r2SCAN predicts that a Ga–Mg defect pair (Ga_Al–Mg_Al) in wurtzite AlN has an energy of the lowest-lying structure found with net charge -1 and pair distance 4.37 Å, referenced to the closest pair of -0.04 eV.
r2SCAN predicts that In on Hf's site next to Sr on Hf's site in monoclinic HfO2 (P21/c) has an energy of the lowest-lying structure found with net charge -3 and pair distance 4.54 Å, referenced to the closest pair of -0.07 eV.
r2SCAN predicts that a Ga–Te defect pair (Ga_Sb–Te_Sb) in zinc-blende GaSb (F-43m, #216) has an energy of the lowest-lying structure found with net charge -1 and pair distance 6.13 Å, referenced to the closest pair of 0.14 eV.
r2SCAN gives a B–Ca defect pair (B_Ga–Ca_Ga) in alpha-GaN an energy of the lowest-lying structure found with net charge -1 and pair distance 4.5 Å, referenced to the closest pair of 0.37 eV.
r2SCAN predicts that a N–Zr defect pair (N_O–Zr_La) in A-La2O3 has an energy of the lowest-lying structure found with net charge 0 and pair distance 3.68 Å, referenced to the closest pair of 0.56 eV, an energy of the lowest-lying structure found with net charge 0 and pair distance 4.59 Å, referenced to the closest pair of 0.35 eV, an energy of the lowest-lying structure found with net charge 0 and pair distance 4.64 Å, referenced to the closest pair of 0.33 eV and an energy of the lowest-lying structure found with net charge 0 and pair distance 5.39 Å, referenced to the closest pair of 0.38 eV.
r2SCAN gives a Sb–Sb defect pair (Sb_Si–Sb_Si) in diamond cubic Si (Fd-3m, #227) an energy of the lowest-lying structure found with net charge +2 and pair distance 3.85 Å, referenced to the closest pair of -0.20 eV, an energy of the lowest-lying structure found with net charge +2 and pair distance 4.52 Å, referenced to the closest pair of -0.28 eV and an energy of the lowest-lying structure found with net charge +2 and pair distance 5.45 Å, referenced to the closest pair of -0.30 eV.
r2SCAN gives a B–C defect pair (B_Ga–C_As) in ZB GaAs an energy of the lowest-lying structure found with net charge -1 and pair distance 4.7 Å, referenced to the closest pair of -0.36 eV.
r2SCAN gives a Cl–Zn defect pair (Cl_O–Zn_Ga) in monoclinic Ga2O3 an energy of the lowest-lying structure found with net charge 0 and pair distance 3.3 Å, referenced to the closest pair of 0.65 eV, an energy of the lowest-lying structure found with net charge 0 and pair distance 3.55 Å, referenced to the closest pair of 0.62 eV, an energy of the lowest-lying structure found with net charge 0 and pair distance 4.29 Å, referenced to the closest pair of 0.65 eV and an energy of the lowest-lying structure found with net charge 0 and pair distance 4.49 Å, referenced to the closest pair of 0.70 eV.
r2SCAN gives a Ge–Ge defect pair (Ge_Zr–Ge_Zr) in m-ZrO2 an energy of the lowest-lying structure found with net charge 0 and pair distance 4.56 Å, referenced to the closest pair of 0.27 eV.
r2SCAN gives a N–Si defect pair (N_O–Si_Sc) in cubic Sc2O3 (Ia-3, #206) an energy of the lowest-lying structure found with net charge 0 and pair distance 4.65 Å, referenced to the closest pair of 0.56 eV and an energy of the lowest-lying structure found with net charge 0 and pair distance 4.8 Å, referenced to the closest pair of 0.70 eV.
r2SCAN predicts that a Nb–vacancy defect pair (Nb_Ti–V_O) in rutile (TiO2) (remark: sensitive to the host's soft mode; Nb_Ti–v_O(+3) may not be converged) has an energy of the lowest-lying structure found with net charge +3 and pair distance 3.49 Å, referenced to the closest pair of -0.37 eV, an energy of the lowest-lying structure found with net charge +3 and pair distance 3.56 Å, referenced to the closest pair of -0.21 eV, an energy of the lowest-lying structure found with net charge +3 and pair distance 4.08 Å, referenced to the closest pair of -0.26 eV, an energy of the lowest-lying structure found with net charge +3 and pair distance 4.52 Å, referenced to the closest pair of -0.37 eV and an energy of the lowest-lying structure found with net charge +3 and pair distance 4.57 Å, referenced to the closest pair of -0.30 eV.
r2SCAN predicts that a Ga–N defect pair (Ga_Al–N_O) in θ-Al2O3 has an energy of the lowest-lying structure found with net charge -1 and pair distance 3.28 Å, referenced to the closest pair of 0.31 eV, an energy of the lowest-lying structure found with net charge -1 and pair distance 3.42 Å, referenced to the closest pair of 0.31 eV, an energy of the lowest-lying structure found with net charge -1 and pair distance 4.1 Å, referenced to the closest pair of 0.33 eV, an energy of the lowest-lying structure found with net charge -1 and pair distance 4.21 Å, referenced to the closest pair of 0.32 eV, an energy of the lowest-lying structure found with net charge -1 and pair distance 4.23 Å, referenced to the closest pair of 0.33 eV and an energy of the lowest-lying structure found with net charge -1 and pair distance 4.39 Å, referenced to the closest pair of 0.32 eV.